Computed values

Crystal	Space group	Functional	Density of states within about 0.4 eV of the Fermi level [states/eV per atom]
CoNiSi4	C2/m	GGA-PBE	0.197